DFT results

Q: What does rev-vdW-DF2 give for breakdown of Co(CO)(NO) already adsorbed on Co/Si-terminated CoSi₂(110) into Co(CO)* and NO* (remark: this method puts whole depositions too far uphill)?
A: The reaction energy with each species adsorbed separately is -0.97 eV.

Q: What does HSE give for the V(Si) defect in beta-silicon nitride (charge -1, spin 1/2, about C1 symmetry, nucleus: N with 2 Si at 1.63 Å, 3.18 Å from the atom with the most spin)?
A: The p contribution to the site's PAW-sphere spin magnetisation is 0.018 electrons.

Q: What does ωB97M-V//ωB97X-D3(BJ) give for the formation of the Hf(SH)⁺/SH⁻ ion pair in electron collisions with free Hf(SH)₂ molecules (remark: not checked against measurements; spin-contaminated)?
A: The Eth (thermochemical, 0 K) is 8.49 eV.

Q: What does ωB97M-V/C-PCM//B3LYP-D4 give for the oxidation of the Ge-Ge bond in the SiGe cluster model GeH(GeH₃)(SiH₃)-GeH₃ by aqueous H₂O₂ (etchant conc. 1 M, single-step oxidation, 3 added explicit H₂O) (remark: this method missed its lab check; the change with temperature is unreliable; B3LYP-D4 and ωB97M-V disagree, so the saddle may be misplaced; probably too high, as this functional overestimates saddles with a long O-O bond; ωB97M-V's barriers for Ge and SiGe are far above those from measured etch rates)?
A: The log10 of the reaction rate per bond in 1/s from the Eyring equation at 80 °C with 1 M etchant is -16.1.

Task: estimate the transition-state theory on HSE06-D3(BJ)//r2SCAN+rVV10 result for tetrakis(tert-butoxo)hafnium adsorbed on a full inhibitor layer of (dimethylamino)trimethylsilane (bound by SiMe3(NMe2) + H* → SiC3H9* + C2H7N; 2.8 per nm²), less one molecule per cell, on a-SiO₂ slab with 4.1 surface OH per nm² (1.45 nm² surface unit cell) (remark: not checked against measurements; one patch of a glass that a learned potential made; the slab has a lower form; with estimated vibrations).
Answer: Arrhenius desorption activation energy of the intact molecule at 250 °C 0.89 eV, log10 of the molecular desorption rate constant in s⁻¹ at 150 °C 10.2 and log10 of the molecular desorption rate constant in s⁻¹ at 250 °C 12.2

Task: estimate the PBEsol ΔSCF on r2SCAN+rVV10 geometries result for a C atom (bonded to N and 2 C; C-N 1.35 Å, C-C 1.39 to 1.41 Å) of intact adsorbed benzotriazole on Ir(111) surface with a 1/4 ML (2×2) oxygen overlayer in fcc hollow sites (at a coverage of 0.98/nm²) (remark: its lab check passed, but had no case like this).
Answer: C 1s core-level binding energy relative to EF (calibrated against one experimental peak) 285.84 eV

Q: What does r²SCAN give for an O atom (bonded to 1 In, 1 Ga and 1 Zn; 3.19 Å from the defect) at an O vacancy holding one H (charge +1; as H on metal; the missing O was bonded to 1 Ga and 3 Zn; nearest metals Ga at 1.7 Å, Zn at 2.0 Å, Zn at 2.3 Å, Zn at 2.6 Å and Ga at 3.8 Å) in a-InGaZnO₄ at a low density of 4.75 g/cm³ (remark: not checked against measurements; a learned potential made the glass; without the cell's charged background, about 0.2 eV higher per unit of positive charge; with the core hole its sign may differ)?
A: The O 1s binding energy shift without final-state effects, relative to the O average in the defect-free film is 0.36 eV and the O 1s binding energy shift in the initial-state approximation, relative to the same atom without the defect is 0.22 eV.

Q: What does optB88-vdW//rev-vdW-DF2 give for CN adsorbed at the (011) face of PtSi with Si termination (axis convention b < a < c) (remark: the same calculation in rev-vdW-DF2 missed its lab check)?
A: The formation energy E_f with respect to gaseous CH₄, NH₃ and H₂ is 2.14 eV.

Q: What does r2SCAN+rVV10 give for one Ru adatom on free-standing monolayer 1H-MoS₂ with one Mo replaced by Re (adsorbed state, relaxed)?
A: The QB(Ru) is 0.36 e, the local magnetic moment on the Ru atom from Hirshfeld partitioning is 0.69 Bohr magnetons, the net magnetic moment (spin) is 1 Bohr magnetons, the shortest Ru–S distance d_min is 2.17 Å and the shortest Ru–Mo distance d_min is 2.67 Å.

Task: estimate the optB88-vdW//rev-vdW-DF2 result for AlH(CH₃)F_ads → Al(CH₃)F_ads + H_ads on aluminum-terminated RuAl(100) (remark: this method puts whole depositions too far uphill).
Answer: reaction energy with each species adsorbed separately 0.77 eV

Task: estimate the GGA-PBEsol result for the Asᵢ defect in polar orthorhombic hafnium oxide [Pca2₁, no. 29] (in the most stable geometry along its diffusion pathway) (remark: a rival form or path lies close; not checked against measurements).
Answer: ΔV_rel (q = -1, EF = EV) 21.7 Å³ and relaxation volume for q = -1, EF at the CBM 19.9 Å³

Task: estimate the r2SCAN+rVV10 result for the reaction La-O + NH3 → La-NH2 + H-O of one molecule with one La-O bond in glassy LaAlO₃ (at one 2.37 Å bond picked for a low product, with the attacked La bonded to 6 O, and the leaving O to 4 La at angles of 96°, 115° and 138° to the bond, with the molecule beside it, before it reacts) (remark: a learned potential made the glass; other bonds change too).
Answer: net Bader charge of the lanthanum atom under attack 2.11 e, Bader charge on the leaving O atom -1.38 e, net Bader charge on the reacting molecule's N -1.47 e and Bader charge q(H) of the transferred atom 0.44 e

Task: estimate the transition-state theory on r2SCAN+rVV10 result for the reaction Al-O + H2O → Al-OH + H-O of one molecule with one Al-O bond in glassy Al₂O₃ (one typical bond, r = 1.95 Å, θ(Al–O–Al) = 98°/121° to it, nearest neighbors of attacked Al: 5 O, of leaving O: 3 Al) (remark: not checked against measurements; a learned potential made the glass; other bonds change too; the search is unsure in glasses with a metal; includes the molecule's move from another atom, where it may react more easily; rough, as the saddle's unstable mode wasn't resolved; no tunnelling or back reaction).
Answer: log10 of the rate constant in s⁻¹ from the pre-reaction complex at 400 °C -4.0 and log10 of the rate constant in s⁻¹ from the pre-reaction complex at 900 °C 3.1

Q: What does ωB97M(2)//PBE0-D3(BJ) give for the gas-phase reaction Y(iBu)3 → YH(iBu)2 + Me2C=CH2 (remark: not checked against measurements; the saddle lies below the separated products)?
A: The enthalpy of activation, ΔH‡, at T = 298 K for one step is 64.6 kJ/mol.

Q: What does r2SCAN+rVV10//rev-vdW-DF2 give for the elementary step BHI* + * → BI* + H* on Mo(110) (remark: not checked against measurements)?
A: The reaction energy with each species adsorbed separately is -0.14 eV.

Task: estimate the scalar-relativistic ωB97M-V result for a single gas-phase pair of neutral H and Nb atoms (lowest electronic state found, head-on collision, vs. center-of-mass energy) (remark: not checked against measurements).
Answer: r_min(E = 1000 eV) 0.1829 Å and r_min(E = 3000 eV) 0.0973 Å

Task: estimate the r²SCAN result for the C(O)–Hᵢ center in bixbyite indium oxide [Ia-3, no. 206] (charge +1, C1 symmetry, local vibrational mode: the 6th highest of 6, in a phonon gap) (remark: may lie within the host's longitudinal optical band).
Answer: kinetic energy distribution (KED) fraction for the C atom in the defect 0.13, mode kinetic energy fraction on O at 1.49 Å from the defect's C 0.11, mode kinetic energy fraction on the top contributor of 3 nearby O atoms 0.09, mode kinetic energy fraction on In at 2.31 Å from the defect's C 0.06, fraction of the mode's kinetic energy on a nearby O atom (2nd largest contribution among 3 such atoms) 0.06 and modal KE fraction (nearby O, 3rd highest value of 3) 0.06

Task: estimate the ωB97X-D3(BJ) result for the first-order saddle point on the gas-phase potential energy surface for C₆H₅NH₂ + Si(OH)(OSiH₃)₃ → H₂O + Si(OSiH₃)₃(NHC₆H₅) (singlet path; second reactant: a molecular model of a lone silanol; surface modeled: silica).
Answer: unsigned imaginary frequency νi 1203 cm-1 and Hirshfeld charge of the first reactant fragment 0.22 e

Q: What does r²SCAN give for the Cᵢ–Hᵢ center in cubic diamond (carbon) (charge state +1) (remark: such values missed their lab check)?
A: The C 1s XPS binding energy shift from the pristine host (initial-state approximation, one atom 3.3 Å away from the defect center) is 1.10 eV and the C 1s XPS binding energy shift from the pristine host (initial-state approximation, one atom 3.5 Å away from the defect center) is 1.06 eV.

Task: estimate the r2SCAN with half a core hole result for an O atom (neighbours Ga at 1.87 Å (which has 4 O), Ga at 1.89 Å (4 O), Ga at 1.90 Å (5 O); 2.65 Å from the defect) at an O vacancy (charge 0; the missing O was bonded to 3 Ga; nearest metals Ga at 1.5 Å, Ga at 1.6 Å, Ga at 2.5 Å, Ga at 3.3 Å and Ga at 3.3 Å) in non-crystalline Ga₂O₃ (spectral broadening 1 eV, measured ZnO peak used as the energy calibration standard) (remark: such values missed their lab check; a learned potential made the glass).
Answer: rising-edge energy at 0.25 Mb in the O K-edge absorption spectrum 532.93 eV, spectral centroid Ec of the oxygen K-edge absorption in the range 528 to 548 eV 539.20 eV, O K-edge XAS peak position (1st of 3 peaks) 535.4 eV, photon energy of O K-edge absorption peak 2 of 3 539.3 eV and energy position of peak 3 of 3 in the O K-edge absorption spectrum 541.7 eV

Q: What does CCSD(T)//ωB97X-D3(BJ) give for the gas-phase dissociative ionization e⁻ + Ta(O)Me2 → Ta(O)Me⁺ + CH3 + 2 e⁻ (remark: not checked against measurements)?
A: The Eth (thermochemical, 0 K) is 10.60 eV.

Task: estimate the r²SCAN result for cleavage through a sheet of P on Al sites in the (111) plane of aluminum [Fm-3m, no. 225] (phosphorus sheet concentration 3.63/nm², equivalent to 1 in every 4 primitive planar cells, neutral supercell, split at an interlayer distance of 2.30 Å).
Answer: traction at a rigid opening displacement of 2.2 Å 2.36 GPa

Q: What does HSE06 ΔSCF give for a Si atom (bonded to 4 O at 1.61 to 1.63 Å; bonded to the added O; 1.6 Å into the amorphous SiO2 from the interface) at an N dangling bond (backed by two Si) with O in place of the N (charge 0; 1.9 Å into the amorphous SiO2 from the interface) in a stack of SiO₂/Si(001) system with nitrogen incorporation (remark: atoms' shifts narrowly missed their lab check; one small model of the interface; the frozen core made Si's shifts 12% too large in test molecules)?
A: The Si 2p chemical shift relative to the same atom in the absence of the defect is 0.43 eV.

Q: What does PBEsol ΔSCF on HSE06 geometries give for a Si atom (bonded to 1 O at 1.64 Å, 2 N at 1.73 to 1.76 Å and 1 Si at 2.52 Å; 1.4 Å from the defect's centre; 5.0 Å into the amorphous Si4O5N2 from the interface) at an O vacancy (charge 0; 4.8 Å into the amorphous Si4O5N2 from the interface) in a stack of (001)Si/Si₄O₅N₂ structure (remark: atoms' shifts narrowly missed their lab check; one small model of the interface; the frozen core made Si's shifts 12% too large in test molecules; includes this model's interface dipole)?
A: The BE(Si 2p) − mean BE(Si 2p inside defect-free Si) is 2.44 eV, the Si 2p binding energy shift due to initial-state effects, relative to the line averaged over the silicon interior before the defect is introduced is 1.08 eV and the final-state relaxation part of the Si 2p chemical shift vs. the average line inside defect-free silicon is 1.36 eV.